{"formula": "NaPO3", "sg": "P-1", "case": "C on O's site, site 2i at 0.13 0.91 0.24, in the growth that favours it most", "xc": "r2SCAN with HSE06 band edges", "formation energy for EF in the middle of the band gap [eV]": 3.76}
{"formula": "Ba2LaTaO6", "sg": "P21/c", "case": "O vacancy, site 4e at 0.2 0.0 0.27, in the growth that favours it most", "xc": "r2SCAN with HSE06 band edges", "remark": "further charges may be stable", "formation energy for EF in the middle of the band gap [eV]": -1.54}
{"formula": "MgP4", "sg": "No. 14", "case": "S at the P position, 4e site at (0.25, 0.21, 0.75), most favorable growth conditions for the defect", "xc": "r2SCAN with HSE06 band edges", "formation energy for EF in the middle of the band gap [eV]": 1.30}
{"formula": "Sr(NO3)2", "sg": "Pa-3", "case": "interstitial H, in equilibrium with the phases into which the crystal would decompose", "xc": "r2SCAN with HSE06 band edges", "remark": "further charges may be stable", "formation energy for EF in the middle of the band gap [eV]": 2.57}
{"formula": "Cu2HgGeSeS3", "sg": "No. 8", "case": "Mg at the Cu position, optimal growth conditions for forming the defect", "xc": "r2SCAN with HSE06 band edges", "remark": "further charges may be stable", "formation energy for EF in the middle of the band gap [eV]": 0.41}
{"formula": "HgZnSe2", "sg": "No. 33", "case": "interstitial Hg, optimal growth conditions for forming the defect", "xc": "r2SCAN+rVV10 with HSE06 band edges", "remark": "further charges may be stable", "formation energy for EF in the middle of the band gap [eV]": 1.50}
{"formula": "BaW2TeO9", "sg": "No. 4", "case": "O vacancy, under growth conditions most conducive to the defect, on the 2a site at (0.21, 0.68, 0.06)", "xc": "r2SCAN with HSE06 band edges", "remark": "further charges may be stable", "formation energy for EF in the middle of the band gap [eV]": 0.35}
{"formula": "Cu2CdGeTe2Se2", "sg": "Fmm2", "case": "Al on Ge's site, in the growth that favours it most", "xc": "r2SCAN+rVV10 with HSE06 band edges", "formation energy for EF in the middle of the band gap [eV]": 0.57}
{"formula": "AgCuGeSe3", "sg": "No. 9", "case": "N at the Se position, under growth conditions most conducive to the defect, on the 4a site at (0.37, 0.07, 0.63)", "xc": "r2SCAN with HSE06 band edges", "formation energy for EF in the middle of the band gap [eV]": 2.52}
{"formula": "alpha-BiAsO4", "case": "Pb at the Bi position, optimal growth conditions for forming the defect", "xc": "r2SCAN with HSE06 band edges", "remark": "further charges may be stable", "formation energy for EF in the middle of the band gap [eV]": 0.20}
{"formula": "Cd2B2O5", "sg": "No. 2", "case": "Li at the Cd position, most favourable growth environment for this defect, position 2i, (x, y, z) = (0.23, 0.35, 0.09)", "xc": "r2SCAN with HSE06 band edges", "remark": "further charges may be stable", "formation energy for EF in the middle of the band gap [eV]": 1.01}
{"formula": "SrAu2O4", "sg": "I41/a", "case": "interstitial Sr, in equilibrium with the phases into which the crystal would decompose", "xc": "r2SCAN with HSE06 band edges", "remark": "further charges may be stable", "formation energy for EF in the middle of the band gap [eV]": 5.19}